{"formula": "thermal ALD process for TiN with TiBr₄ as the first precursor and N₂H₄ as the second reactant on N- and Ti-co-terminated TiN(100)", "case": "doses: 10 Pa for 2 s then 100 Pa for 10 s, with 5 s purges", "xc": "a mean-field microkinetic model on RPBE//rev-vdW-DF2 (worse than guessing on published processes)", "remark": "this model missed its lab check; the model lacks some of a nitride's states, so a lack of growth may be false; no growth of TiN; that may be false, as this functional puts deposition too far uphill", "net growth per cycle (GPC) of N at 400 °C [atoms/nm²]": 0.00, "net growth per cycle (GPC) of Ti at 400 °C [atoms/nm²]": 0.00}